DFT results

We ran r2SCAN with half a core hole on the O atom (of those within 4 Å) whose 1s level changes most at an O vacancy (charge 0) in a-InGaO (In:Ga = 3:1) (remark: such values missed their lab check; a learned potential made the glass; some sites may ionize in a larger cell; some sites aren't minima in HSE06; some sites include a lasting rearrangement of the glass) and found that its shift in the centre of gravity of the O K-edge absorption with respect to the same atom in the absence of the defect, mean across 28 sites is -0.15 eV, its change in centroid energy of an atom's O K-edge absorption on introducing the defect, lowest of 28 sites is -0.45 eV, its O K-edge absorption centroid shift relative to the same atom without the defect, maximum over 28 sites is 0.39 eV, its O K-edge NEXAFS centroid shift scatter (1σ, N = 28 sites) is 0.18 eV, its 10-site average of the K-edge NEXAFS centroid shift for O bonded to 2 In and 1 Ga, with respect to the same atom in the defect-free cell is -0.13 eV and its 3-site average of the K-edge NEXAFS centroid shift for O bonded to 2 In and 2 Ga, with respect to the same atom in the defect-free cell is -0.25 eV.